First-principles data

At the r2SCAN+SOC level, the (100) surface of Pt2CuGa in #139 (4.0-Å-thick slab) shows a work function Φ of 5.0 eV.
At the DFT-HSE06 level, a neutral Cu vacancy (14-fold site) in Mg5RhCu4 in P4/mmm (40-atom cell) shows a density of states within about 0.4 eV of the Fermi energy of 0.262 states/eV per atom.
According to GAM, indium at the silicon position (In_{Si}) (site 5 of 6) in Si3Ge2Sn in #6 (1 in every 12 substituted) has a theoretical ε(lowest unoccupied) − ε(highest occupied) of 0.000 eV.
According to DFT-PBEsol, a (001) thin film of sodium antimony disulfide (approx. thickness 11 Å, Li instead of the outermost Na) has an ionization potential of 5.0 eV.